| Crystal | Space group | Theory | net magnetization [Bohr magnetons per atom] |
|---|---|---|---|
| Mn2CO6S | R3 | r²SCAN+U | 0.00 |
| NiKAsO4 | R-3 | PBE | 0.00 |
| CsAg5TeS2 | P4/mmm | r²SCAN+rVV10 | 0.00 |
| Mn2Co2OS3 | C2 | r2SCAN | 0.50 |